First-principles data

We ran PW91 on Co3PdGeSi3 (R3, No. 146) (remark: doubtful: it includes the strain energy of another functional's geometry) and found that its ΔE_f is -0.34 eV atom⁻¹.

When ordered Hf0.5Ti0.5Si (R-3m, No. 166) is calculated with TPSS (remark: doubtful: it includes the strain energy of another functional's geometry), the ΔE_f is -0.50 eV atom⁻¹.

We ran SevenNet-0 (machine-learned potential) on Pb2ZrNbO6 (P4/mmm, No. 123) (Pmmm initial structure) and found that its ΔE_f is -2.18 eV atom⁻¹.

We ran PBE+D4 on GaBP2 (R3m, No. 160) and found that its ΔE_f is -0.20 eV atom⁻¹.

We ran MACE-MPA-0 (machine-learned potential) on Sc2NbSbO8 (Cm, No. 8) and found that its ΔE_f is -2.81 eV atom⁻¹.

We ran DFT-PBE on CsRbSnCl6 (F-43m, No. 216) and found that its ΔE_f is -1.55 eV atom⁻¹.

We ran DFT (LDA) on wurtzite indium nitride (P63mc, No. 186) and found that its ΔE_f is -0.21 eV atom⁻¹. In the lab, InN (P63mc) shows a formation enthalpy of -4.2 kcal/mol (298 K).

We ran DFT-PBE on PbSn3Se8 (Cmmm, No. 65) (remark: doubtful: it includes the strain energy of another functional's geometry) and found that its ΔE_f is -0.08 eV atom⁻¹.

When ZnGeO2 (Cmc21) is calculated with rev-vdW-DF2, the ΔE_f is -1.32 eV atom⁻¹.

When ordered SnS0.5Se0.5 (R-3m, No. 166) (R-3m ordered phase, 25% dissimilar pairs) is calculated with DFT-PBEsol, the ΔE_f is -0.45 eV atom⁻¹.

We ran PET-OMat-S (machine-learned potential) on CuCoNiAl (F-43m) (remark: not the ground state) and found that its ΔE_f is -0.18 eV atom⁻¹.

When Ge5SSe9 (P3m1) is calculated with PBE+D3(BJ), the ΔE_f is -0.17 eV atom⁻¹.